Calculated properties

| formula | symmetry | system | theory | result | measured |
|---|---|---|---|---|---|
| AlBN2 | R3m | (11-20) surface, 5.7 Å film | DFT (LDA) | VBM depth below vacuum 5.61 eV | - |
| anatase TiO2 | I41/amd | (110) surface, 9.3 Å film | DFT (PBE) | E_vac − E_CBM 4.50 eV | TiO2 (anatase, I41/amd): electron affinity = 3.9 eV |
| PdPtSi2 | P2_1/m | neutral platinum on the palladium site, calculated in a cell of 32 atoms | SCAN | electronic DOS in a window of about ±0.4 eV centered on the Fermi energy 0.256 states/eV per atom | - |
| GaZnPS | R3m | nitrogen dopant on a sulfur site, 1/7 substitution | DFT (PBEsol) | calculated largest energy gap near the Fermi level 1.550 eV; calculated energy gap between occupied and unoccupied states 0.000 eV | - |